We ran r2SCAN meta-GGA on Co3Rh [P-6m2, No. 187] and found that its density is 9.93 g cm⁻³, its energy above the lowest-energy combination of other phases is 67 meV per atom, its cohesive energy E_c is 4.85 eV per atom and its N(E_F) is 0.78 per eV per atom.
We ran r2SCAN meta-GGA on Zr3Ru5Si2 [P4/mbm, No. 127] and found that its density is 8.79 g cm⁻³, its energy above the lowest-energy combination of other phases is -20 meV per atom, its cohesive energy E_c is 6.59 eV per atom and its N(E_F) is 0.19 per eV per atom.
We ran r2SCAN meta-GGA on tristrontium aluminate [R-3m, No. 166] and found that its density is 4.06 g cm⁻³, its energy above the lowest-energy combination of other phases is 29 meV per atom and its cohesive energy E_c is 5.87 eV per atom.
When barium manganate(V) [R-3m, No. 166] is calculated with r2SCAN meta-GGA, the density is 5.34 g cm⁻³, the energy above the lowest-energy combination of other phases is -62 meV per atom and the cohesive energy E_c is 5.28 eV per atom. As measured, Ba3Mn2O8 (R-3m) has a density of 5.25 g/cm³.
We ran r²SCAN+U on Ca15Cu16MnO32 [I4/mmm] and found that its density is 4.87 g cm⁻³ and its energy above the lowest-energy combination of other phases is 51 meV per atom.
We ran r2SCAN meta-GGA on CaAsI [P2_1/m, No. 11] and found that its density is 4.43 g cm⁻³, its energy above the lowest-energy combination of other phases is 27 meV per atom, its cohesive energy E_c is 3.42 eV per atom and its N(E_F) is 0.09 per eV per atom.
We ran r2SCAN meta-GGA on Hf5GaSb3 [P6_3/mcm, No. 193] and found that its density is 11.99 g cm⁻³, its energy above the lowest-energy combination of other phases is -8 meV per atom, its cohesive energy E_c is 5.32 eV per atom and its N(E_F) is 0.35 per eV per atom. Experiment gives Hf5GaSb3 (P63/mcm) a density of 12.398 g/cm³ (hexagonal, X-ray density).
When Hg2CdSe2S [P3m1, No. 156] is calculated with r²SCAN+rVV10, the density is 7.05 g cm⁻³, the energy above the lowest-energy combination of other phases is 35 meV per atom and the cohesive energy E_c is 2.28 eV per atom.
When Zr2V2C3 [C2/m] is calculated with DFT (PBEsol), the density is 6.26 g cm⁻³, the energy above the lowest-energy combination of other phases is -8 meV per atom and the N(E_F) is 0.42 per eV per atom.
When Hf16Ti16C32F [R3m, No. 160] (no spin) is calculated with r2SCAN meta-GGA, the density is 9.06 g cm⁻³, the cohesive energy E_c is 7.42 eV per atom and the N(E_F) is 0.113 per eV per atom.
When Y3C2 [Fddd, No. 70] is calculated with r²SCAN+rVV10, the density is 4.76 g cm⁻³, the energy above the lowest-energy combination of other phases is 23 meV per atom, the cohesive energy E_c is 6.11 eV per atom and the N(E_F) is 0.03 per eV per atom.
We ran r²SCAN+rVV10 on manganocolumbite (manganese niobate) and found that its density is 5.37 g cm⁻³, its energy above the lowest-energy combination of other phases is -59 meV per atom and its cohesive energy E_c is 6.59 eV per atom. In experiments on MnNb2O6 (Pbcn), the density is 5.28 g/cm³ (manganocolumbite).
When Sr2HfS4 [Pbca, No. 61] is calculated with r2SCAN meta-GGA, the density is 4.40 g cm⁻³, the energy above the lowest-energy combination of other phases is 48 meV per atom and the cohesive energy E_c is 5.26 eV per atom.
We ran r²SCAN+U on NaFeSnO4 [Pmc21] and found that its density is 5.50 g cm⁻³ and its energy above the lowest-energy combination of other phases is 13 meV per atom.
When BaTiV2O8 [P-3m1, No. 164] is calculated with r2SCAN meta-GGA, the density is 3.69 g cm⁻³, the energy above the lowest-energy combination of other phases is -14 meV per atom and the cohesive energy E_c is 6.21 eV per atom.
We ran r2SCAN meta-GGA on TiRu3Si2 [P4/mmm, No. 123] and found that its density is 8.65 g cm⁻³, its energy above the lowest-energy combination of other phases is 130 meV per atom, its cohesive energy E_c is 6.22 eV per atom and its N(E_F) is 0.17 per eV per atom.
We ran r²SCAN+rVV10 on HgCdTeS [Pna2_1, No. 33] and found that its density is 6.62 g cm⁻³, its energy above the lowest-energy combination of other phases is 78 meV per atom and its cohesive energy E_c is 2.29 eV per atom.
When HgV4O10 [C2/m, No. 12] is calculated with r2SCAN meta-GGA, the density is 4.80 g cm⁻³, the energy above the lowest-energy combination of other phases is -1 meV per atom, the cohesive energy E_c is 5.49 eV per atom and the N(E_F) is 0.09 per eV per atom.
When NaNb3O6 [Immm, No. 71] is calculated with r2SCAN meta-GGA, the density is 5.53 g cm⁻³, the cohesive energy E_c is 6.45 eV per atom and the N(E_F) is 0.105 per eV per atom.
When In2SbTe [I4_1/amd, No. 141] is calculated with r²SCAN+rVV10, the density is 6.98 g cm⁻³, the energy above the lowest-energy combination of other phases is 61 meV per atom, the cohesive energy E_c is 2.91 eV per atom and the N(E_F) is 0.26 per eV per atom.
We ran optB86b-vdW on La4As2Br3 [P-3m1, No. 164] and found that its density is 5.69 g cm⁻³, its energy above the lowest-energy combination of other phases is 5 meV per atom and its N(E_F) is 0.50 per eV per atom.
When SiAs4Te8 [F-43m] is calculated with r²SCAN+rVV10, the density is 5.57 g cm⁻³, the energy above the lowest-energy combination of other phases is 40 meV per atom and the cohesive energy E_c is 2.84 eV per atom.
When Cu2GaGePS3 [Cm, No. 8] is calculated with r2SCAN meta-GGA, the density is 4.41 g cm⁻³, the energy above the lowest-energy combination of other phases is 16 meV per atom and the cohesive energy E_c is 3.83 eV per atom.
When AgCuAl2Te4 [I-4, No. 82] is calculated with r²SCAN+rVV10, the density is 5.34 g cm⁻³, the energy above the lowest-energy combination of other phases is 7 meV per atom and the cohesive energy E_c is 3.49 eV per atom.